Calculations on the reaction NH3(g) + C2H5* → NH2* + C2H6(g) (exchange with a surface group; the molecule's H atom bonds to the surface group's C atom, and the rest of the molecule stays on the surface) at a surface Al atom on (0001) surface of AlN, hydrogen-terminated away from the reaction site (H on 3 of every 4 surface atoms, including a neighbouring Al, 1.00 nm² slab cell) with transition-state theory on ωB97M-V//r2SCAN+rVV10 (remark: not checked against measurements; a higher saddle may lie on the way; the barrier may be largely the molecule's release from another site) yield a log10[k(1100 °C)/s⁻¹], starting from the adsorbed state of 7.5, a log10[k(1350 °C)/s⁻¹], starting from the adsorbed state of 8.4 and a log10[k(1600 °C)/s⁻¹], starting from the adsorbed state of 9.0. With transition-state theory on r2SCAN+rVV10, we obtain for the reaction H* + H* → H2(g) (recombinative desorption) at two bonded surface atoms (Ga-H and As-H) on otherwise clean GaAs(110), strained by +3.0% in its plane (1.44 nm² cell) (remark: this method missed its lab check on barriers; a higher saddle may lie on the way) a log10 of k in 1/s for the activated step at a temperature of 400 °C of 3.1, a log10 of k in 1/s for the activated step at a temperature of 550 °C of 4.9 and a log10 of k in 1/s for the activated step at a temperature of 700 °C of 6.2. With transition-state theory on rev-vdW-DF2//r2SCAN+rVV10, we obtain for the ligand transfer F* + SiCl(CH3)3 → Cl* + SiF(CH3)3, which hands Cl to a top Li atom (originally bonded to 5 F) on LiF(100) surface (simulation cell with a 1.18 nm² cross-section parallel to the surface) (remark: r2SCAN+rVV10 missed its lab check on barriers; the products lie above the transition state) a log10 of the kinetic constant in s⁻¹ for the adsorbed molecule passing over the barrier at 150 °C of -3.3, a log10 of the kinetic constant in s⁻¹ for the adsorbed molecule passing over the barrier at 250 °C of -0.2 and a log10 of the kinetic constant in s⁻¹ for the adsorbed molecule passing over the barrier at 350 °C of 1.9. With transition-state theory on rev-vdW-DF2//r2SCAN+rVV10, we obtain for the reaction 2 N (adatoms) → N2(g) (desorption of a group V dimer) at two adatoms in neighbouring hollows (bare N and bare N) on clean GaN(0001) with N adatoms, strained by −3.0% in its plane (not counting the cost of moving one adatom there from the 2×2 pattern, 0.99 nm² cell) (remark: not checked against measurements; a spin crossing wasn't calculated; its electronic state is in doubt; the forward barrier counts from a state in which a bond has already changed) a log10 k (s⁻¹) for barrier crossing starting from an intermediate, 700 °C of -0.7, a log10 k (s⁻¹) for barrier crossing starting from an intermediate, 900 °C of 1.8 and a log10 k (s⁻¹) for barrier crossing starting from an intermediate, 1100 °C of 3.5. With transition-state theory on HSE06-D3(BJ)//r2SCAN+rVV10, we obtain for the reaction Si-H* + Ni(acac)2 → Si-Ni(acac)* + Hacac (ligand exchange on a hydrogen-ended surface) on Si(100)-(2×1):H, one H per surface dimer atom (cell cross-section 1.18 nm² parallel to the surface) (remark: not checked against measurements; a structure isn't fully relaxed; crowded by its periodic images; its electronic state is in doubt; the products lie above the transition state) a log10[k(100 °C)/s⁻¹], starting from the adsorbed state of -5.6, a log10[k(200 °C)/s⁻¹], starting from the adsorbed state of -1.7, a log10[k(300 °C)/s⁻¹], starting from the adsorbed state of 0.8 and a log10[k(400 °C)/s⁻¹], starting from the adsorbed state of 2.6. Calculations on the reaction O-Si(OEt)3* + H2O → O-Si(OH)(OEt)2* + EtOH (co-reactant's ligand exchange; following O-H* + Si(OEt)4 → O-Si(OEt)3* + EtOH; the grafted Si is bonded to one O of the surface) on (0001) surface of α-Al2O3, hydroxylated with 15.3 bridging OH per nm² (calculated in a cell of 1.37 square nanometers) with transition-state theory on r2SCAN+rVV10 (remark: this method missed its lab check on barriers) yield a base-10 log of the elementary-step rate constant, in s⁻¹, from the adsorbed initial state at 300 °C of -2.4 and a base-10 log of the elementary-step rate constant, in s⁻¹, from the adsorbed initial state at 400 °C of -0.4. Calculations on the reaction O-H* + TiF4 → O-TiF3* + HF (first ligand exchange) on hydroxylated m-HfO2(-111) surface with 2.3 nm⁻² terminal and 2.3 nm⁻² bridging OH (calculated in a cell of 1.31 square nanometers) with transition-state theory on rev-vdW-DF2//r2SCAN+rVV10 (remark: r2SCAN+rVV10 missed its lab check on barriers; the products lie above the transition state) yield a base-10 log of the elementary-step rate constant, in s⁻¹, from the adsorbed initial state at 100 °C of 2.1, a base-10 log of the elementary-step rate constant, in s⁻¹, from the adsorbed initial state at 200 °C of 4.4, a base-10 log of the elementary-step rate constant, in s⁻¹, from the adsorbed initial state at 300 °C of 5.9 and a base-10 log of the elementary-step rate constant, in s⁻¹, from the adsorbed initial state at 400 °C of 6.9. Calculations on the reaction AlHMe2 → AlMe2* + H* (dissociative adsorption) on bare Al(111) (1.10 nm² cell) with transition-state theory on r2SCAN+rVV10 (remark: this method missed its lab check on barriers) yield a log10[k(100 °C)/s⁻¹], starting from the adsorbed state of 5.2, a log10[k(200 °C)/s⁻¹], starting from the adsorbed state of 7.1, a log10[k(300 °C)/s⁻¹], starting from the adsorbed state of 8.3 and a log10[k(400 °C)/s⁻¹], starting from the adsorbed state of 9.1.